Calculated properties

[r2SCAN] Sr2EuCu2RuO8 (P4/mmm): volume = 12.2 Å³ per atom
[r2SCAN] ZnInAlS4 (I-4): volume = 22.4 Å³ per atom
[r2SCAN] LaAuSi (Immm): volume = 23.3 Å³ per atom
[r2SCAN] Y5Mg24 (I-43m): volume = 24.6 Å³ per atom
[r2SCAN] HfVAl (Cmcm): volume = 17.2 Å³ per atom
[r2SCAN] Y2NiPt (P21/m): volume = 21.2 Å³ per atom
[r2SCAN+rVV10] Cs2Np2SnSe6 (C2/m): volume = 35.4 Å³ per atom
[r2SCAN] Ba4PdGa3 (Pmm2): volume = 34.0 Å³ per atom